Formula & Space group & System & Theory & Result & expt. \\
\hline
aluminium antimonide (AlSb) & Pa$\bar{3}$ & - & PET-OMat-S (machine-learned potential) & formation energy per atom -0.04 eV atom⁻¹ & AlSb (cubic, F-43m): formation enthalpy = -50.2 kJ/mol (298 K) \\
NbW2Mo8 & C2/m & -0.8% biaxial strain in the (010) plane & HSE03 & computed bandgap 0.00 eV & - \\